r²SCAN molecular dynamics predicts that the recoil ejection of SiH2 from the surface of Si0.5Ge0.5(100)(2×1) with one H at each end of every dimer, after taking up 1.6 × 10¹⁴ HCl/cm² (kick along the outward normal to the group SiH2 as a whole, which has 1 Si-Si and 1 Si-Ge bonds to the surface and whose Si lies 1.87 Å below the highest atom, 1.22 nm² cell at 0 K, one trajectory after a recoil of 5.673 eV) has a maximum atomic displacement in the slab as the SiH2 clears the surface of 0.63 Å.